Computed values

When B2 Co3 Nb1 [P6/mmm] is calculated with DFT-LDA, the volume is 9 Å³/atom.